At the r2SCAN meta-GGA level, LuO<sub>6</sub>Sr<sub>2</sub>Ta in P2<sub>1</sub>/c, monoclinic (remark: without LO-TO splitting) shows a maximum zone-center phonon frequency (no LO-TO splitting) of 812 1/cm. At the DFT (PBE) level, SrInSn in P63mc shows a magnetic moment of 0.00 Bohr magnetons per atom. According to r²SCAN, from the Fermi surface, BiNi<sub>3</sub>Se<sub>6</sub> in R-3, rhombohedral has an average plasma frequency of 1.31 eV. According to HSE06 hybrid DFT, BiInO<sub>6</sub>Sr<sub>2</sub> in R-3, rhombohedral has a calculated E<sub>g</sub> (direct) of 1.94 eV.